According to SevenNet-l3i5 (machine-learned potential), La2PtBi2 (P63/mmc, #194) (remark: without LO-TO splitting) has a highest Γ-point phonon frequency of 137 cm⁻¹.
At the PBEsol level, Sc2YS (R-3m, #166) (remark: without LO-TO splitting) shows a highest Γ-point phonon frequency of 341 cm⁻¹.